Formula  Symmetry  Case  Theory  Lowest optical phonon at the zone centre (negative if imaginary) [cm⁻¹]
BeO  P42/mnm  +2% uniaxial strain along [110]  DFT-LDA  186.0